First-principles data

When P$_2$TeO$_7$ (No. 2) is calculated with r²SCAN, the elastic stiffness C11 is 65.6 GPa, the elastic stiffness C12 is 31.0 GPa, the elastic stiffness C13 is 14.9 GPa, the elastic stiffness C22 is 84.6 GPa, the elastic stiffness C23 is 17.4 GPa and the elastic stiffness C33 is 60.5 GPa.
When SrYAgSe$_2$S (No. 63) is calculated with r²SCAN, the energy above the convex hull is 19 meV per atom, the E$_{coh}$ is 4.59 eV per atom and the mass density is 5.33 g cm⁻³.
When BaIrIn3 (Pm-3m) is calculated with r²SCAN, the V/N is 28.1 Å³ per atom.
We ran r²SCAN on BaCaNi$_3$Ge$_2$ (No. 51) and found that its g(E$_F$) is 0.54 per eV per atom.
When La$_3$ScZn$_4$ (No. 123) is calculated with r²SCAN, the plasma frequency is 3.18 eV, the root mean square (RMS) electron velocity on the Fermi surface is 3.04 ×10⁵ m/s, the ρ$_0$ × λ is 17.1 ×10⁻¹⁶ Ω m², the minimum plasma frequency is 1.78 eV, the maximum plasma frequency is 3.69 eV and the best-axis ρλ is 13.2 ×10⁻¹⁶ Ω m².
We ran r2SCAN+rVV10 on RbNiNpSe$_3$ (No. 11) and found that its rubidium 4p occupation number per atom is 6.0, its DOS-weighted average of E − E$_F$ over occupied Rb 4p states is -11.28 eV, its nickel 3d occupation number per atom is 8.7, its DOS-weighted average of E − E$_F$ over occupied Ni 3d states is -2.17 eV, its neptunium 6d occupation number per atom is 2.2 and its neptunium 5f occupation number per atom is 4.1.
We ran r²SCAN on BaAl$_{11}$ (No. 141) and found that its shortest Al–Al bond length is 2.73 Å and its d$_{NN}$(Ba–Al) is 3.51 Å.
We ran r²SCAN on MgCu$_6$Zn$_5$ (No. 65) and found that its optical dielectric constant (real part, 633 nm) is -14 and its ε″(633 nm) is 2.0.